DFT results

When Y8Ga3Te4S (space group R-3m) is calculated with r2SCAN+rVV10, the nearest neighbours (Y–Ga) is 2.88 Å, the nearest neighbours (Y–S) is 2.89 Å and the nearest neighbours (Y–Te) is 3.08 Å.